{"formula": "OsSe2Br12", "sg": "C2/m", "xc": "r2SCAN+rVV10", "absolute value of the spin moment μS at the Os site (SOC included) [Bohr magnetons]": 1.10}
{"formula": "Cr₂TiSe₄ (chromium titanium selenide)", "sg": "C2/m, #12", "xc": "DFT-r2SCAN", "stiffness coefficient c44 [GPa]": 46.2, "stiffness coefficient c55 [GPa]": 45.1, "stiffness coefficient c66 [GPa]": 44.0, "stiffness coefficient c15 [GPa]": -4.4, "stiffness coefficient c25 [GPa]": 3.4, "stiffness coefficient c35 [GPa]": 12.9}